Computed values

Calculations on Ti$_3$ZnC$_2$ MAX phase with r2SCAN yield a shear modulus G of 102 GPa and a tensile modulus of 250 GPa.
With r2SCAN, we obtain for sodium uranium selenide (Na4USe5) (I4/m) a degree of elongation of the equilibrium particle shape of 1.2, a flatness of the Wulff construction of 1, a Wulff area fraction of the main facet family of 71 %, an area-averaged γ of the equilibrium crystal shape (ECS) of 0.26 J m-2, an energy of formation of a 5 nm nanocrystal of -1.247 eV/atom and a Wulff shape sphericity Ψ of 0.80.